CaMnNiP2 (space group I-4m2) by HISS -> mean density of states in a window of roughly ±0.4 eV centred on EF 0.209 states/eV per atom
orthorhombic rhodium platinum boride RhPt2B (space group Pmmn), neutral Pt-site vacancy (VPt), 32-atom simulation cell by r2SCAN+SOC -> mean density of states in a window of roughly ±0.4 eV centred on EF 0.643 states/eV per atom